Computed values

Task: estimate the LDA result for Rh3OsB8 in Amm2, orthorhombic.
Answer: longest Os bond length in the first coordination shell 2.227 Å

Q: What does WC give for Pb3S2Se in P-3m1?
A: The calculated smallest valence-to-conduction band gap at the same k-point is 0.161 eV.

Q: What does PBE+D3(BJ) give for ReTiSe4 in P21/m, monoclinic?
A: The mean density of states in a window of roughly ±0.4 eV centred on E_F is 0.404 states/eV per atom.

Q: What does PET-OMAD-S+D3(BJ) (machine-learned potential) give for BaTiO3 in C2221 (+0.8% biaxial strain in the (001) plane)?
A: The strain energy E_s is 1.479 meV/atom and the half-trace of the in-plane stress tensor (compression negative) is 2.268 GPa.

Q: What does WC give for Al3TiN4 in P-43m, cubic (remark: doubtful)?
A: The DOS spin polarization near E_F is 10.90 %.

Task: estimate the PBEsol result for Sn3Na in Pm-3m, cubic.
Answer: lowest q = 0 optical phonon frequency ν_opt (minus sign if imaginary) 57.20 cm^-1

Q: What does r2SCAN give for potassium antimonide in Fm-3m, cubic (P = 2 GPa)?
A: The electron effective mass is 0.19 m_0.

Task: estimate the MACE-MPA-0 (machine-learned potential) result for ScAlN2 in P-3m1.
Answer: E_f -1.52 eV per atom

Task: estimate the PBEsol result for PdPtTe2Se2 in Pm, monoclinic (-1.2% uniaxial deformation along [010]).
Answer: mean density of states in a window of roughly ±0.2 eV centred on E_F 0.427 states/eV per atom, strain energy E_s 0.982 meV/atom and uniaxial stress (tension positive) -1.234 GPa

Q: What does PET-OMAD-S (machine-learned potential) give for Ga4In3N7 in R3m, rhombohedral?
A: The average volume per atom is 13.1 A^3/atom.

When Ba0.5Sr0.5TiO3 (alloy, Pm-3m) is measured, the optical gap is 3.2 eV (film, spin-coated at 8000 rpm on Si(100), annealed 850 C, reflectance Tauc plot).
Task: estimate the GW (G0W0@PBE) result for BaSrTi2O6 in Pm.
Answer: calculated band gap 3.79 eV

Q: What does LDA give for zinc silicon nitride in R3m, rhombohedral?
A: The electron effective mass is 0.45 m_0.

Task: estimate the PBE result for cubic antiperovskite MgCNi3 (+1.6% uniaxial deformation along [001]).
Answer: average volume per atom 11.2 A^3/atom

Task: estimate the PBEsol result for BiNa in P4/mmm, tetragonal.
Answer: mean density of states in a window of roughly ±0.2 eV centred on E_F 0.358 states/eV per atom and avg. Fermi velocity v_F 10.64 10⁵ m/s

Q: What does PET-OMat-S (machine-learned potential) give for IrCoMo6 in Pm-3, cubic ((111)-plane biaxial strain: +1.5%, cell clamped out of plane)?
A: The strain energy E_s is 11.32 meV/atom and the half-trace of the in-plane stress tensor (compression negative) is 7.813 GPa.

Q: What does MACE-MPA-0 (machine-learned potential) give for InSc2N3 in C2/m, monoclinic ([010], [100] shear strain component = +4.5%)?
A: The strain energy E_s is 10.39 meV/atom and the τ_shear is 6.194 GPa.